Simulation summary

Pa$_2$CuAu$_3$ (space group Pmm2) / DFT (r2SCAN) / modulus of rigidity: 23 GPa / Young's modulus E: 63 GPa
Ga$_2$AlGe$_3$As$_3$O$_{18}$ (space group P4$_2$nm) / r2SCAN+rVV10 / modulus of rigidity: 144 GPa / Young's modulus E: 362 GPa
yttrium aluminum gallium garnet (Y$_3$Ga$_3$Al$_2$O$_{12}$) / DFT (r2SCAN) / modulus of rigidity: 101 GPa / Young's modulus E: 256 GPa
Li$_4$Fe$_3$CrO$_8$ (space group P$\bar{4}$m2) / r2SCAN+U / modulus of rigidity: 97 GPa / Young's modulus E: 237 GPa